ferroelectric t-PbTiO3(001) (P4mm) between (001)-oriented gold plates with no voltage across them (16 cation planes thick, ending in TiO2 below and PbO above, fcc Au strained to fit the film, abrupt single-domain model, polarized toward the top interface) was studied in TASK on r2SCAN+rVV10 geometries (remark: the same calculation in HSE06 missed its lab check; the electrode is strained by up to 5.7%), where its electron SBH at the interface on the tail side of the polarization vector equals 1.46 eV, its electron barrier height for polarization directed toward the interface equals 0.42 eV, its E_F − E_V at the interface that the polarisation points away from equals 1.05 eV and its hole SBH at the interface on the head side of the polarization vector equals 2.08 eV.
an individual gold adatom on the surface of monolayer 1T-PtSe2 was studied in transition-state theory on r2SCAN+rVV10 (remark: this method missed its lab check on barriers; may depend on the cell and k-mesh), where its jump rate per path along the easiest diffusion direction at 25 °C equals 1.9e+08 s⁻¹, its jump rate per path along the easiest diffusion direction at 100 °C equals 1.1e+09 s⁻¹, its jump rate per path along the easiest diffusion direction at 250 °C equals 7.9e+09 s⁻¹ and its jump rate per path along the easiest diffusion direction at 400 °C equals 2.4e+10 s⁻¹.
Si self-interstitial at the Si-core basal 90° Shockley partial in SiC (silicon carbide) [P6_3mc, No. 186] (4H polytype, Burgers vector 1/3⟨1-100⟩, line along ⟨11-20⟩, glide plane (0001), core structure: glide set, with the single-period reconstruction, one defect per 12.3 Å of line) was studied in HSE06 on r2SCAN geometries (remark: the same calculation in r2SCAN missed its lab check in Si; may include the metastable core's own relaxation), where its binding energy to the dislocation (positive = attractive) at a Fermi level 0.76 eV above the VBM equals 3.49 eV and its binding energy to the dislocation (positive = attractive) at a Fermi level 2.61 eV above the VBM equals 6.00 eV.
H2O2 adsorbed on fluorinated anatase TiO2(101), with 5.2 terminal F and 5.2 bridging F per nm² (coverage 0.86 per nm², intact) was studied in RPBE-D3//r2SCAN+rVV10 (remark: not checked against measurements), where its adsorption energy E_ads (negative = exothermic) equals -0.15 eV.
Within rev-vdW-DF2, Cu(P(CH3)3)(acac) adsorbed on Al-terminated θ-CuAl2(001) precovered with 2.7 CH3CH(CH2)CH3 per nm² (1.83 nm² cell, acac: acetylacetonate) (remark: the surface itself rearranges; a bond is so stretched that an adsorbate may be little more than its pieces; the layer rearranges into a higher form than its reference, and a lower one may exist; an adsorbed state may be short-lived; it may split as it lands; the search may have missed a lower arrangement of the layer) is found to have a d(Cu_ads–Al_surf), shortest of 2.43 angstrom, a d(O_ads–Al_surf), shortest of 1.83 angstrom, a d(C_ads–Al_surf), shortest of 2.09 angstrom, a longest C–C bond in the adsorbed species of 1.52 angstrom, a longest C–O bond in the adsorbed species of 1.52 angstrom and a Cu-P bond length of the adsorbed species of 2.26 angstrom.
Within r2SCAN+rVV10, a C atom (bonded to 3 H and C; one of 6 alike) of intact adsorbed 2,2,6,6-tetramethyl-3,5-heptanedione (enol) on amorphous Al2O3 surface with OH at an areal density of 7.2 nm⁻² (coverage 0.45 per nm²) (remark: one small patch, and a learned potential made the glass; the surface is metastable, as it has a lower form) is found to have a length of the C–H bond of 1.09 angstrom, a C–C bond length of 1.54 angstrom and a Δz above the uppermost heavy atom of the adsorbate-free surface of 1.1 angstrom.
Within ωB97M-V/C-PCM//B3LYP-D4, the breaking of the Sn-O bond in a cluster model of SnO, Sn(OH)-OSnOH, on reaction with HF in the aqueous phase (3 further explicit waters, etchant at 1 mol/L, a path on which the metal first binds the new group) (remark: this method missed its lab check; no saddle was found, so a constrained structure stands in for it; includes the metal's uptake of water; the metal may hold too few waters; forms with a further bridge, which can be much lower, were left out) is found to have a Gibbs energy at 25 °C of the second transition state, where the tin–oxygen bond breaks, referenced to infinitely separated reactants of -96.4 kJ mol⁻¹.
Within r2SCAN molecular dynamics, the recoil ejection of TiO from the surface of initially clean TiN(100) with 8.4/nm² of its N exchanged for O (kick along the outward normal to the group TiO as a whole with ligands that it shared with its neighbours, which has 2 Ti-N, 2 Ti-O and 4 O-Ti bonds to the surface and whose Ti lies 0.36 Å below the highest atom, 0.71 nm² cell at 0 K, one trajectory after a recoil of 10.32 eV) is found to have a surface-normal KE of TiO at 9.54 fs of 9.10 eV, a surface-normal KE of TiO at 20.12 fs of 7.31 eV, a surface-normal KE of TiO at 31.69 fs of 5.38 eV, a surface-normal KE of TiO at 44.69 fs of 3.72 eV, a surface-normal KE of TiO at 62.43 fs of 2.42 eV and a surface-normal KE of TiO at 82.05 fs of 1.35 eV.
AlH(CH3) on Al/Ni-terminated NiAl(110) with preadsorbed Cp (2.4 nm⁻²) (1.64 nm² cell) was studied in optB88-vdW//rev-vdW-DF2 (remark: the same calculation in rev-vdW-DF2 missed its lab check on clean surfaces; the search may have missed a lower arrangement of the layer; the clean surface's cell may differ in width), where its change in adsorption energy relative to the clean surface (positive = weaker binding) equals -0.02 eV.
Within r2SCAN+rVV10, the reaction CBr4(g) → CBr3* + Br* (dissociative adsorption; CBr3 goes to the N atom and Br to the Al atom) at two bonded surface atoms (bare Al and bare N) on AlN(11-20) (clean surface) (1.07 nm² cell) (remark: charges from the smooth valence density) is found to have a total Bader charge of the atoms that came from the gas (after the step, with any gaseous product gone) of -0.68 e.
Within r2SCAN+rVV10//rev-vdW-DF2, CH3C(O)CHCCH2 adsorbed on Si-terminated IrSi(011) (axes b < a < c) precovered with 2.5 OH per nm² (1.57 nm² cell) (remark: the same calculation in rev-vdW-DF2 missed its lab check on clean surfaces) is found to have an E_ads (negative if bound) of -3.56 eV and a change in adsorption energy relative to the clean surface (positive = weaker binding) of -0.25 eV.
Within r2SCAN + one-dimensional multiphonon theory with HSE06 coupling, Al on Si's site next to Sn on Si's site in alpha-quartz SiO2 [P3221] (net spin 2 μB at charge +1 and 1 μB at charge 0, in a metastable form at charge 0) (remark: one charge would lose its carrier to a band; depends on the cell's size; such values missed their lab check badly, and real capture can be far faster) is found to have a hole capture cross-section σ_p at room temperature via direct multiphonon emission, defect charge q = 0 before capture of 1.3e-19 cm².
Within r²SCAN, Sr on Hf's site next to Y on Zr's site in HfZrO4 [Pc] (polar orthorhombic phase, Hf and Zr in alternate (001) planes, charge -1) (remark: such values missed their lab check) is found to have an initial-state shift in O 1s core-electron binding energy (ΔCEBE) from its perfect-crystal value, for a single atom 3.0 Å from the defect center of -0.43 eV, an initial-state shift in O 1s core-electron binding energy (ΔCEBE) from its perfect-crystal value, for a single atom 3.2 Å from the defect center of -0.67 eV, an initial-state shift in O 1s core-electron binding energy (ΔCEBE) from its perfect-crystal value, for a single atom 3.6 Å from the defect center of -0.61 eV, an initial-state shift in O 1s core-electron binding energy (ΔCEBE) from its perfect-crystal value, for a single atom 3.7 Å from the defect center of 0.24 eV, an initial-state shift in O 1s core-electron binding energy (ΔCEBE) from its perfect-crystal value, for a single atom 3.8 Å from the defect center of -0.16 eV and an initial-state shift in O 1s core-electron binding energy (ΔCEBE) from its perfect-crystal value, for a single atom 3.9 Å from the defect center of -0.37 eV.
Within r2SCAN+rVV10//rev-vdW-DF2, CH3NH2 on Al-terminated D0₂₃-ZrAl3(110) (remark: the same calculation in rev-vdW-DF2 missed its lab check on binding energies) is found to have a ΔG_ads (harmonic approximation, 200 °C, 10 Pa) of 0.00 eV, a ΔG_ads (harmonic approximation, 300 °C, 10 Pa) of 0.24 eV and a ΔG_ads (harmonic approximation, 400 °C, 10 Pa) of 0.48 eV.
Within r²SCAN, an O atom (bonded to 3 In and 1 Zn; 2.60 Å from the defect) at an O vacancy with one H 3.7 Å away (charge +1; as H on metal; the missing O was bonded to 3 In and 1 Zn; the metals nearest to the vacant site are Zn at 1.6 Å, In at 2.1 Å, In at 2.6 Å, Zn at 3.0 Å and In at 3.0 Å) in a-InGaZnO (In:Ga:Zn = 5:1:3) (remark: not checked against measurements; a learned potential made the glass; without the cell's charged background, about 0.2 eV higher per unit of positive charge; with the core hole its sign may differ) is found to have an O 1s binding energy shift without final-state effects, relative to the O average in the defect-free film of 0.31 eV and an O 1s binding energy shift without final-state effects, relative to the same atom in the absence of the defect of 0.43 eV.
H interstitial in an amorphous Sn-Zn mixed oxide (Sn:Zn = 1:2 by moles of metal) was studied in HISS (remark: a learned potential made the glass; the activation energy is too high, to judge by measurements on In-Ga-Zn oxides), where its standard deviation over samples of the long-range migration barrier from the deepest site, charge +1 equals 0.29 eV.
An O atom (bonded to 2 In and 2 Zn at 1.95 to 2.21 Å) in amorphous In-Zn mixed oxide with a molar In-to-Zn ratio of 1:5 (defect-free, quenched sample 6) was studied in r2SCAN with semicore states (remark: such values missed their lab check; a learned potential made the glass; the sign means little, as η is near 1), where its ¹⁷O quadrupole coupling constant (C_Q) equals -2.21 MHz.
Within PBEsol on r2SCAN geometries, Cu on Ni's site in Ni2Al3 [P-3m1] (remark: not checked against measurements) is found to have a dissolution energy of Cu with elemental bulk Cu and Ni as reference states of 0.82 eV.
Within r²SCAN, Ca on the Ga site paired with F on the O site in monoclinic gallium oxide (charge 0, on the O site with 3 Ga at 1.84 to 1.94 Å and the Ga site with 6 O at 1.94 to 2.07 Å, atom: Ca with 5 O at 2.15 to 2.31 Å and 1 F at 2.25 Å, part of the defect) is found to have a ground-state q_Bader(Ca) of 1.57 e.
the gas-phase ligand exchange MoOCl4 + GeH4 → MoH(O)Cl3 + GeH3Cl was studied in PBE0-D3(BJ)//ωB97X-D3(BJ) (remark: not checked against measurements), where its ΔH_rxn at 298 K equals -12.7 kJ mol⁻¹.
the reaction Pt(CH2CHCH2)2* → Pt(CH2CHCH2)(CH2CHCH)* + H* on Si-terminated PtSi(011) (axes b < a < c) precovered with 3.8 N(CH3)2 per nm² (1.58 nm² cell) was studied in harmonic transition-state theory on r2SCAN+rVV10//rev-vdW-DF2 (remark: the same calculation in rev-vdW-DF2 missed its lab check on clean surfaces' barriers; may be too fast, as any rise to the separated fragments isn't counted), where its log10(k_1/s⁻¹), forward step, T = 200 °C equals -1.7, its log10(k_1/s⁻¹), forward step, T = 300 °C equals 0.9, its log10(k_1/s⁻¹), forward step, T = 400 °C equals 2.7 and its log10 of the reactive sticking coefficient at 300 °C, neglecting site blocking by the layer equals 0.0.
Within LAK on r2SCAN geometries, an O atom (bonded to 2 In and 2 Zn at 1.92 to 2.58 Å) in amorphous In-Zn mixed oxide with a molar In-to-Zn ratio of 1:2 (defect-free, quenched sample 4) (remark: such values missed their lab check; a learned potential made the glass) is found to have a ¹⁷O quadrupole coupling constant (C_Q) of 3.01 MHz.
Within r2SCAN+rVV10, Mg4 cluster on Co(0001) (unreacted with the surface) (remark: this method missed its lab check; a larger cell may hold a lower, longer shape) is found to have a heaped or upright form energy, taken relative to the flat-lying form of 1.22 eV.
Interstitial Si in rhombohedral Bi2Se3 [R-3m] was studied in r2SCAN+rVV10 with HSE06 band edges + a hydrogenic model with r2SCAN's band mass (remark: a lower state may be missing; spin-orbit coupling matters here, and is left out; this method missed its lab check), where its (2+/+) CTL above the VBM equals 0.80 eV, its (2+/+) CTL below the CBM equals 0.00 eV, its (+/0) CTL above the VBM equals 0.81 eV and its (+/0) CTL below the CBM equals 0.00 eV.